Simulation summary

Within revTPSS, Ag₃Cd (P6₃/mmc) (+1.5% axial strain in the [0001] direction) is found to have a calculated energy gap of 0.00 eV.
CaCO3 (Ama2) (at 2.5 GPa) was studied in GW (G₀W₀@PBE), where its calculated energy gap equals 7.48 eV.
CdHgZn2S4 (P3m1) (-2% biaxial strain in the (0001) plane) was studied in HSE06@PBE, where its calculated energy gap equals 1.59 eV.
ordered In₀.₂Ga₀.₈As (Imm2) ((001) in-plane biaxial strain of +2%, no out-of-plane cell relaxation) was studied in mBJ, where its calculated energy gap equals 0.64 eV. Experiment gives In0.2Ga0.8As (alloy, F-43m) a band gap of 1.13 eV (film, 300 K, direct, epitaxial single crystal on (100) GaAs, n = 1e17 to 1e18 cm-3, electroreflectance).